Calculated properties

Within harmonic transition-state theory on rev-vdW-DF2, the SiH2CH3–H bond-breaking step SiH3CH3* → SiH2CH3* + H* on Si-terminated Mo3Si(110) with 7.4 CH3 nm⁻² preadsorbed (supercell area of 1.35 nm²) (remark: this method missed its lab check on clean surfaces' barriers; the layer rearranges into a lower form than its reference; the layer has a lower arrangement that the search missed; the layer rearranges into a higher form than its reference, and a lower one may exist) is found to have a log10 of the backward rate constant in s⁻¹ (300 °C, per site at unit coverages) of 7.4.

Within harmonic transition-state theory on rev-vdW-DF2, the reaction Si3H8* → SiH3SiHSiH3* + H* on Si-terminated tetragonal MoSi2(112) precovered with 3.6 (Cp) per nm² (1.65 nm² cell) (remark: this method missed its lab check on clean surfaces' barriers; the layer rearranges into a higher form than its reference, and a lower one may exist; the barrier may be too high, as the path starts above the reactants' lowest state; the search may have missed a lower arrangement of the layer) is found to have a log10 of the backward rate constant in s⁻¹ (300 °C, per site at unit coverages) of 4.4.

Within harmonic transition-state theory on rev-vdW-DF2, CH2N(ads) → CH2(ads) + N(ads) on Al/Cu-terminated η2-CuAl(001) in the b < c < a axis setting (remark: this method missed its lab check on barriers; a structure isn't fully relaxed; a lower minimum than the products' lies just after the saddle) is found to have a log10 of the backward rate constant in s⁻¹ (300 °C, per site at unit coverages) of -2.4.

the reaction TiCp2* → Ti(Cp)* + (Cp)* on Si-terminated TiSi(210) (axes b < c < a) was studied in harmonic transition-state theory on RPBE//rev-vdW-DF2 (remark: DFT didn't follow the whole path), where its log10 of the backward rate constant in s⁻¹ (300 °C, per site at unit coverages) equals 3.7.

Si2H6* → SiH3SiH2* + H* on Co/Si-terminated CoSi(100) with 3.4 preadsorbed CH2CHCH2 per nm² (supercell area of 1.17 nm²) was studied in harmonic transition-state theory on rev-vdW-DF2 (remark: this method missed its lab check on clean surfaces' barriers; the layer rearranges into a higher form than its reference, and a lower one may exist), where its log10 of the backward rate constant in s⁻¹ (300 °C, per site at unit coverages) equals 12.8 and its log10 of the reaction probability per collision from the gas (300 °C, if the layer doesn't block it) equals 0.0.

Within harmonic transition-state theory on RPBE//rev-vdW-DF2, the reaction Ir(EtCp)(chd)* + H* → Ir(chd)* + EtCpH* on Ir(211) (EtCpH: 1-ethylcyclopentadiene, chd: 1,3-cyclohexadiene) (remark: close to its periodic image, so may depend on the cell's size; a lower path, on which other bonds change too, may exist; a much lower path may exist; only an estimate, as no saddle converged) is found to have a log10 of the backward rate constant in s⁻¹ (300 °C, per site at unit coverages) of -15.5.

Within harmonic transition-state theory on RPBE//rev-vdW-DF2, the dissociation of adsorbed CH4 into adsorbed CH3 and H on the Al/Ru-terminated RuAl(110) surface is found to have a log10 of the backward rate constant in s⁻¹ (300 °C, per site at unit coverages) of 8.6 and a log10 of the reaction probability per collision from the gas (300 °C) of -8.2.

SiI3N(C(CH3)(NCH3))(CH3)(ads) → Me-amd(ads) + SiI3(ads) on NiSi(010) with Ni/Si termination (axes b < a < c) (Me-amd: N,N'-dimethylacetamidinate) was studied in harmonic transition-state theory on rev-vdW-DF2 (remark: this method missed its lab check on barriers; an adsorbate has partly split; the path may rise further; only an estimate, as no saddle converged; further bonds break past the saddle), where its log10 of the backward rate constant in s⁻¹ (300 °C, per site at unit coverages) equals -7.8.

the reaction Ru(PhEt)(chd)* → Ru(chd)* + PhEt* on Ru(10-11) (PhEt: ethylbenzene, chd: 1,3-cyclohexadiene) was studied in harmonic transition-state theory on optB88-vdW//rev-vdW-DF2 (remark: the same calculation in rev-vdW-DF2 missed its lab check on barriers; an adsorbate's ring lies on the surface, and has nearly left its metal; the path may rise further; only an estimate, as no saddle converged), where its log10 of the backward rate constant in s⁻¹ (300 °C, per site at unit coverages) equals -20.3.

Si3H8(a) → SiH3SiH2(a) + SiH3(a) on Si-terminated NbSi2(10-12) with 7.8 adsorbed CH3O per nm² (supercell area of 1.53 nm²) was studied in harmonic transition-state theory on optB88-vdW//rev-vdW-DF2 (remark: the same calculation in rev-vdW-DF2 missed its lab check on clean surfaces' barriers; the surface itself rearranges; an adsorbed state may be short-lived; the layer rearranges into a higher form than its reference, and a lower one may exist; only an estimate, as no saddle converged), where its log10 of the backward rate constant in s⁻¹ (300 °C, per site at unit coverages) equals 4.8.

the dissociation SiH2Cl2* → SiHCl2* + H* on the Ni-terminated δ-Ni2Si(100) surface (axis setting b < a < c) precovered with 22.9 Ni atoms per nm² (supercell area of 1.05 nm²) was studied in harmonic transition-state theory on r2SCAN+rVV10//rev-vdW-DF2 (remark: the same calculation in rev-vdW-DF2 missed its lab check on clean surfaces' barriers; may include the slab's own magnetism; the saddle is mainly another motion than the bond's breaking), where its log10 of the backward rate constant in s⁻¹ (300 °C, per site at unit coverages) equals -7.3 and its log10 of the reaction probability per collision from the gas (300 °C) equals 0.0.

the dissociation of adsorbed CH3CH2OH into adsorbed CH2CH2OH and H on I-precovered Mo(110) (5.3 I atoms per nm²) (supercell area of 1.12 nm²) was studied in harmonic transition-state theory on rev-vdW-DF2 (remark: this method missed its lab check on clean surfaces' barriers; the barrier may be too high, as the path starts above the reactants' lowest state), where its log10 of the backward rate constant in s⁻¹ (300 °C, per site at unit coverages) equals 3.7 and its log10 of the reaction probability per collision from the gas (300 °C, if the layer doesn't block it) equals -7.8.

Within harmonic transition-state theory on optB88-vdW//rev-vdW-DF2, the elementary step CHCCHCC* → CHCC* + CHC* over the Al/Ir termination of IrAl(110) after deposition of 15.6 Al atoms per nm² (supercell area of 1.02 nm²) (remark: the same calculation in rev-vdW-DF2 missed its lab check on clean surfaces' barriers; the surface itself rearranges; the barrier may be too high, as the path starts above the reactants' lowest state; the products may have a lower form, or attract) is found to have a log10 of the backward rate constant in s⁻¹ (300 °C, per site at unit coverages) of 7.0.

the reaction Mo(NH3)Cp2* → MoCp2* + NH3* on Mo/N-terminated β-Mo2N(001) was studied in harmonic transition-state theory on rev-vdW-DF2 (remark: this method missed its lab check on barriers; an adsorbate's ring lies on the surface, and has nearly left its metal; the program warned about an electronic state; the barrier may be far too high, as the path may not begin at the reactant's lowest pose), where its log10 of the backward rate constant in s⁻¹ (300 °C, per site at unit coverages) equals 1.0.

Within harmonic transition-state theory on RPBE//rev-vdW-DF2, the reaction Al(CH3)3* + CoCl2* → Al(CH3)3Cl* + CoCl* on Co(0001) (remark: a bond is so stretched that an adsorbate may be little more than its pieces; only an estimate, as no saddle converged; a reactant or product has no intact minimum) is found to have a log10 of the backward rate constant in s⁻¹ (300 °C, per site at unit coverages) of -8.3.

Within harmonic transition-state theory on optB88-vdW//rev-vdW-DF2, the reaction HfCpCl3* + SiI3* → HfCpCl2* + SiClI3* on Si-terminated HfSi(210) (axes b < c < a) (remark: the same calculation in rev-vdW-DF2 missed its lab check on barriers; an adsorbate has partly split; a pose with a barely broken bond is lower; the barrier may be too low, as DFT didn't follow the whole path) is found to have a log10 of the backward rate constant in s⁻¹ (300 °C, per site at unit coverages) of 0.9.